First-principles data

We ran rev-vdW-DF2 on a 2D sheet of rhombohedral Sc₂CF₂ (R3̄m) (3-layer) and found that its ionization potential (IP) is 5.18 eV.

We ran r2SCAN on a (112̄0) slab of trigonal Cd₂PbSTe₂ (P3m1) (film thickness 4.7 Å) and found that its ionization potential (IP) is 5.58 eV.